DFT results

* I4/mcm Mo5Si3(101)/Pbcm TlF(100) interface: r2SCAN+rVV10 with HSE06 band edges (remark: this method failed a lab check: a barrier's change between two metals on one substrate) electron injection barrier 0.36 eV, hole injection barrier 3.13 eV